With r2SCAN+rVV10, we obtain for a surface Si atom (bonded to 3 Si, and to C of the adsorbate; 0.4 Å below the adsorbate-free surface's top heavy atom; one of 2 alike) beside the adsorbed product of the step MgCp2 → Mg(C5H5)* + C5H5* on bare Si(100), with buckled dimers (p(2×2)) (coverage 0.85 per nm²) (remark: the product may have lower forms) a lower end of the Si–Si bond-length range of 2.33 angstrom, a longest Si-Si bond distance of 2.41 angstrom and a silicon–carbon bond distance to the adsorbate of 2.14 angstrom.